Formula & Symmetry & System & Method & Remark & Result \\
\hline
the gas-phase dissociative electron attachment e⁻ + Mo(EtCp)(CO)2(NO) → Mo(EtCp)(CO)2 + NO⁻ & - & - & r2SCAN-D4//ωB97X-D3(BJ) & not checked against measurements & thermodynamic energy threshold E_thr at 0 K 3.48 eV \\
cubic boron nitride & - & hydrogen dopant on a nitrogen site (H_N), 1 × 10²⁰ cm⁻³ defects in the +1 charge state, 1 unpaired electron each, excluding scattering by free carriers & r2SCAN + T-matrix and Boltzmann transport & this method missed its lab check on dopants that give free carriers; the defect's scattering is probably a little low; leaves out scattering by the defect's spin or reorientation & lattice thermal conductivity at 300 K with defect scattering from force-constant changes only 263 W/(m K) \\
amorphous Ga-Zn-O with Ga:Zn = 2:1 & - & Ga atom (bonded to 4 O; 3.73 Å from the defect) at an O vacancy holding two H (charge 0; as two H on metals; the missing O was bonded to 3 Ga; nearest metals Ga at 1.6 Å, Ga at 2.2 Å, Ga at 3.1 Å, Zn at 3.2 Å and Ga at 3.3 Å) & HSE06 on r2SCAN geometries & such values missed their lab check; a learned potential made the glass & ⁷¹Ga quadrupole coupling C_Q (eQV_zz/h) 23.8 MHz \\
amorphous In2O3 & - & In atom (bonded to 6 O at 2.06 to 2.51 Å), defect-free, quenched sample 3 & LAK on r2SCAN geometries & such values missed their lab check, which had only other elements; a learned potential made the glass & nuclear quadrupole interaction constant C_Q(¹¹⁵In) 257 MHz \\
Ni (nickel) & Fm-3m & vacancy–ruthenium complex (V_Ni–Ru_Ni), at the global minimum of its migration energy profile & PBEsol & - & local magnetic moment on the solute atom 0.7 μB; defect-induced change in total magnetic moment 0.2 μB \\
bare tungsten(110) & - & reaction MoCl5 → MoCl4* + Cl* at a full inhibitor layer of trichloro(propyl)silane (bound by Si(nPr)Cl3 → SiC3H7* + 3 Cl*; 1.3 per nm²), less one molecule per cell,, supercell area 1.48 nm², p_gas = 10 Pa & transition-state theory on rev-vdW-DF2//r2SCAN+rVV10 & not checked against measurements; its electronic state is in doubt; other bonds change too; the inhibitors move aside, over an unknown barrier; the product can fall back, so it assumes a further step that takes 1 s; with estimated vibrations & common logarithm of the net per-site reaction rate in s⁻¹ at 250 °C, competition from other reactions ignored 4.1; common logarithm of the net per-site reaction rate in s⁻¹ at 400 °C, competition from other reactions ignored 4.0; common logarithm of the net per-site reaction rate in s⁻¹ at 550 °C, competition from other reactions ignored 3.8 \\
gaseous CBr3⁺ & - & singlet, cation of: tribromomethyl radical & ωB97X-D3(BJ) & - & C partial atomic charge (Hirshfeld) 0.06 e; q_Hirshfeld per Br atom 0.31 e \\
the gas-phase reaction [Pb(OiPr)2]2 → 2 Pb(OiPr)2 & - & - & ωB97M-V//PBE0-D3(BJ) & not checked against measurements & enthalpy change of dissociation at 298 K 187.3 kJ mol⁻¹; reaction Gibbs free energy at 298 K and 1 bar 118 kJ mol⁻¹; reaction Gibbs free energy at 500 K and 1 bar 70 kJ mol⁻¹; reaction Gibbs free energy at 700 K and 1 bar 22 kJ mol⁻¹ \\